Calculations on the reaction Mo(cht)(CO)3 → Mo(cht)(CO)2* + CO (Mo(cht)(CO)3 = tricarbonyl(cycloheptatriene)molybdenum) on native cobalt oxide, modelled as wurtzite CoO(0001) with 5.7 bridging OH/nm² (1.40 nm² cell) with HSE06-D3(BJ)//r2SCAN+rVV10 (remark: r2SCAN+rVV10 missed its lab check on barriers; an approximate top, which may be no true saddle; the saddle may be that of another motion) yield a transition-state energy referenced to the reactants at infinite separation of 0.63 eV.
Calculations on the reaction O-[C3H9Si]* + Hf(NMe2)4 → O-Hf(NMe2)3* + [C3H9Si]NMe2 (Hf(NMe2)4 = tetrakis(dimethylamido)hafnium) at a full inhibitor layer of (dimethylamino)trimethylsilane (bound by SiMe3(NMe2) + H* → SiC3H9* + C2H7N; 2.3 per nm²), less one molecule per cell, on hydroxylated rutile SnO2 (110) slab with 4.7 terminal OH/nm² and 4.7 bridging OH/nm² (1.29 nm² cell) with optB88-vdW//r2SCAN+rVV10 (remark: not checked against measurements; from a constrained structure, not a true saddle; other bonds change too; sensitive to the slab's thickness) yield a transition-state energy referenced to the reactants at infinite separation of 1.63 eV and an activation energy from the adsorbed state of 3.06 eV.
Calculations on the reaction Ru(chd)(CO)3 → Ru(chd)(CO)2* + CO* (Ru(chd)(CO)3 = tricarbonyl(1,3-cyclohexadiene)ruthenium) on clean (111) facet of Pt (1.07 nm² cell) with RPBE//r2SCAN+rVV10 (remark: r2SCAN+rVV10 missed its lab check on barriers; a higher saddle may lie on the way; an unconfirmed saddle; its electronic state is in doubt) yield a transition-state energy referenced to the reactants at infinite separation of 0.03 eV.
With rev-vdW-DF2//r2SCAN+rVV10, we obtain for the reaction [C4H11O3P]* + Mo(cht)(CO)3 → [C4H11O3P]Mo(cht)(CO)2* + CO (Mo(cht)(CO)3 = tricarbonyl(cycloheptatriene)molybdenum) at a full inhibitor layer of butylphosphonic acid (bound by BuPO3H2 → PC4H10O3* + ½ H2; 5.4 per nm²) on clean (110) facet of W (1.48 nm² cell) (remark: not checked against measurements; from a constrained structure, not a true saddle) a transition-state energy referenced to the reactants at infinite separation of 6.01 eV and an activation energy from the adsorbed state of 6.57 eV.
With rev-vdW-DF2//r2SCAN+rVV10, we obtain for the reaction [C5H7O2]* + MoF6 → F* + [C5H7O2]MoF5* at a full inhibitor layer of acetylacetone (enol) (bound by Hacac → C5H7O2* + ½ H2; 3.3 per nm²) on bare Mo(110) (1.54 nm² cell) (remark: not checked against measurements) a transition-state energy referenced to the reactants at infinite separation of 1.55 eV and a reaction energy to the adsorbed products, relative to the separated reactants of -0.47 eV.
Calculations on the reaction O-H* + LaCp3 → O-La(C5H5)2* + CpH (LaCp3 = tris(cyclopentadienyl)lanthanum) at a full inhibitor layer of aniline (bound by aniline + OH* → C6H6N* + H2O; 4.2 per nm²), less one molecule per cell, on amorphous HfO2 with 6.7 OH per nm² (1.19 nm² cell) with optB88-vdW//r2SCAN+rVV10 (remark: not checked against measurements; a surface atom is drawn up, over an unknown barrier; an unconfirmed saddle; one patch of a glass that a learned potential made) yield a transition-state energy referenced to the reactants at infinite separation of 0.56 eV, an activation energy from the adsorbed state of 1.90 eV and a TS energy on the inhibited surface relative to that on the uninhibited surface, each at its best site of 1.87 eV.
With rev-vdW-DF2//r2SCAN+rVV10, we obtain for the reaction HfCl4 → HfCl3* + Cl* at a full inhibitor layer of aniline (bound by aniline → C6H6N* + ½ H2; 2.4 per nm²) on clean (110) facet of Ta (1.23 nm² cell) (remark: not checked against measurements; an unconfirmed saddle) a transition-state energy referenced to the reactants at infinite separation of -0.14 eV, an activation energy from the adsorbed state of 0.63 eV and a TS energy on the inhibited surface relative to that on the uninhibited surface, each at its best site of 2.69 eV.
With rev-vdW-DF2//r2SCAN+rVV10, we obtain for the reaction O-H* + MoCl5 → O-MoCl4* + HCl at a full inhibitor layer of benzoic acid (bound by PhCOOH + OH* → C7H5O2* + H2O; 3.4 per nm²) on amorphous SiO2 with 4.1×10¹⁴ OH/cm² (1.45 nm² cell) (remark: not checked against measurements; a higher saddle may lie on the way; one patch of a glass that a learned potential made; the slab has a lower form) a transition-state energy referenced to the reactants at infinite separation of 2.44 eV, an activation energy from the adsorbed state of 3.09 eV and a TS energy on the inhibited surface relative to that on the uninhibited surface, each at its best site of 2.75 eV.
With r2SCAN+rVV10, we obtain for the reaction ZrCp(NMe2)3 → Zr(C5H5)(NMe2)2* + NMe2* (ZrCp(NMe2)3 = (cyclopentadienyl)tris(dimethylamido)zirconium) at a full inhibitor layer of aniline (bound by aniline → C6H6N* + ½ H2; 4.5 per nm²), less one molecule per cell, on clean TiN(100) surface (1.78 nm² cell) (remark: not checked against measurements) a transition-state energy referenced to the reactants at infinite separation of 0.96 eV, an activation energy from the adsorbed state of 1.74 eV, a TS energy on the inhibited surface relative to that on the uninhibited surface, each at its best site of 2.61 eV and a reaction energy to the adsorbed products, relative to the separated reactants of -0.58 eV.
Calculations on the reaction [C7H5O2]* + HfCl4 → Cl* + [C7H5O2]HfCl3* at a full inhibitor layer of benzoic acid (bound by PhCOOH → C7H5O2* + ½ H2; 5.4 per nm²) on clean (111) facet of Cu (1.48 nm² cell) with rev-vdW-DF2//r2SCAN+rVV10 (remark: not checked against measurements; an inhibitor lifts off the surface, over an unknown barrier; from a constrained structure, not a true saddle; includes a rearrangement of the surface; the top may be a constrained point on the way into the layer) yield a transition-state energy referenced to the reactants at infinite separation of 1.48 eV.
With r2SCAN+rVV10, we obtain for the reaction Ru(tmm)(CO)3 → C7H5O3Ru* + H* (by C-H scission; Ru(tmm)(CO)3 = tricarbonyl(trimethylenemethane)ruthenium) at a full inhibitor layer of 1-hexene (bound by BuCHCH2 → C6H11* + ½ H2; 4.4 per nm²) on clean (0001) facet of Ru (1.57 nm² cell) (remark: not checked against measurements; an unconfirmed saddle; the inhibitors move aside, over an unknown barrier) a transition-state energy referenced to the reactants at infinite separation of 1.59 eV, an activation energy from the adsorbed state of 2.14 eV and a TS energy on the inhibited surface relative to that on the uninhibited surface, each at its best site of 5.22 eV.
With r2SCAN+rVV10, we obtain for the reaction MoF6 → MoF6* (in which the surface's Si-Ge bond parts) on Si0.5Ge0.5(100) with OH on the Si end and H on the Ge end of each dimer, placed on alternate sides of the row (1.22 nm² cell) (remark: this method missed its lab check on barriers; a spin crossing wasn't calculated; its electronic state is in doubt; one random arrangement of the alloy; the path was followed in a higher electronic state) a transition-state energy referenced to the reactants at infinite separation of -0.42 eV.
Calculations on the reaction [C5H14NSi]* + Hf(NMe2)4 → NMe2* + [C5H14NSi]Hf(NMe2)3* (Hf(NMe2)4 = tetrakis(dimethylamido)hafnium) at a full inhibitor layer of (dimethylamino)trimethylsilane (bound by SiMe3(NMe2) → SiC5H14N* + ½ H2; 1.9 per nm²) on uncovered cubic TaN(100) in a distorted form (1.54 nm² cell) with r2SCAN+rVV10 (remark: not checked against measurements; from a constrained structure, not a true saddle; its electronic state is in doubt; the ideal slab's distortion is peculiar to this cell; the true top may be higher) yield a transition-state energy referenced to the reactants at infinite separation of 1.68 eV and an activation energy from the adsorbed state of 2.66 eV.
With rev-vdW-DF2//r2SCAN+rVV10, we obtain for the reaction N-H* + MoCl5 → N-MoCl4* + HCl on NH2/H-terminated Si(100)-(2×1) (one of each per dimer, all NH2 on the same side of the dimer row) (1.18 nm² cell) (remark: r2SCAN+rVV10 missed its lab check on barriers; a higher saddle may lie on the way; the saddle covers only part of the step; the saddle may be that of another motion) a transition-state energy referenced to the reactants at infinite separation of -1.14 eV.
Calculations on the reaction [C4H9O3P]H* + MoCl5 → [C4H9O3P]MoCl4* + HCl at a full inhibitor layer of butylphosphonic acid (bound by BuPO3H2 + OH* → PC4H10O3* + H2O; 3.4 per nm²) on amorphous MoO3 with an OH density of 4.1 nm⁻², as a model of native Mo oxide (1.46 nm² cell) with optB88-vdW//r2SCAN+rVV10 (remark: not checked against measurements; from a constrained structure, not a true saddle; one patch of a glass that a learned potential made; the products lie above the transition state) yield a transition-state energy referenced to the reactants at infinite separation of -0.64 eV.
Calculations on the reaction Ru(PhEt)* + H2 → Ru(H2)* + PhEt (with the co-reactant's H-H bond parted) on AlN(0001), with NH2 on three in four of the top Al atoms and NH3 on the rest, carrying the product of Ru(PhEt)(Et-chd) → Ru(PhEt)* + Et-chd (1.00 nm² cell) with rev-vdW-DF2//r2SCAN+rVV10 (remark: not checked against measurements; a higher saddle may lie on the way; a lower path may exist; the polar slab has an unscreened field; the precursor's own reaction is doubtful) yield a transition-state energy referenced to the reactants at infinite separation of 0.81 eV.